Calculated properties

crystal	case	theory	remark	thermodynamically stable charge state for all Fermi levels in the Si0.25Ge0.75 gap [e]
Ge dangling bond (backed by two Si and one Ge) with N in place of the Ge near the interface of SiO2 on relaxed Si0.25Ge0.75(001)	1.4 angstroms inside the Si0.25Ge0.75 from interface 1	r²SCAN	one site in one model; shallow levels aren't counted	0.00